formula & symmetry & system & theory & remark & result \\
\hline
Bi$_{2}$O$_{2}$S & No. 164 & +1% biaxial strain in the (0001) plane & PET-OMat-S (machine-learned potential) & - & lowest optical phonon at the zone centre (negative if imaginary) 62.22 cm⁻¹ \\
Al$_{3}$AsGaSb$_{3}$ & No. 25 & -1.5% biaxial strain in the (100) plane & SevenNet-l3i5 (machine-learned potential) & - & lowest optical phonon at the zone centre (negative if imaginary) 56.00 cm⁻¹ \\
Ba$_{2}$FeO$_{6}$Sc & No. 225 & - & GGA-PBEsol & not the ground state & lowest optical phonon at the zone centre (negative if imaginary) 129.3 cm⁻¹ \\
cubic S$_{2}$Ti & No. 227 & +6.75% shear strain between [110] and [001] & GGA-PBEsol & - & lowest optical phonon at the zone centre (negative if imaginary) 47.08 cm⁻¹ \\
AuBa$_{2}$LaO$_{6}$ & No. 225 & - & PET-MAD-S 1.6+D3(BJ) (machine-learned potential) & - & lowest optical phonon at the zone centre (negative if imaginary) -109.8 cm⁻¹ \\
AsIn$_{2}$O$_{8}$W & No. 65 & on the lattice of WIn2SbO8 & PET-MAD-S 1.6 (machine-learned potential) & - & lowest optical phonon at the zone centre (negative if imaginary) -272.8 cm⁻¹ \\
B$_{3}$N$_{2}$P & No. 119 & at 5 GPa & r2SCAN meta-GGA & - & lowest optical phonon at the zone centre (negative if imaginary) 369.0 cm⁻¹; mean lattice thermal conductivity at 300 K 207.0 W/(m K); lattice thermal conductivity across the c axis at 300 K 232.6 W/(m K); mean lattice thermal conductivity at 300 K with a single isotope of each element 229.4 W/(m K) \\
Hg$_{7}$S$_{2}$Se$_{2}$Te$_{3}$ & No. 160 & - & GGA-PBEsol & - & lowest optical phonon at the zone centre (negative if imaginary) 12.03 cm⁻¹ \\
AgAu$_{3}$Pd$_{6}$Sb$_{2}$ & No. 8 & - & GGA-PBEsol & - & lowest optical phonon at the zone centre (negative if imaginary) 34.70 cm⁻¹ \\
CdCuPd$_{2}$ & No. 225 & on the lattice of ZnPd2Cu & GGA-PBEsol & - & lowest optical phonon at the zone centre (negative if imaginary) 189.8 cm⁻¹ \\
Nb$_{6}$RuSn & No. 200 & - & GGA-PBEsol & - & lowest optical phonon at the zone centre (negative if imaginary) 120.9 cm⁻¹; electron-phonon coupling constant λ 0.682; electrons' mean free path at 300 K 2.519 nm \\
Ba$_{6}$Ca$_{3}$MgSr$_{2}$ & No. 44 & +0.75% uniaxial strain along [100] & GGA-PBEsol & - & lowest optical phonon at the zone centre (negative if imaginary) 23.36 cm⁻¹ \\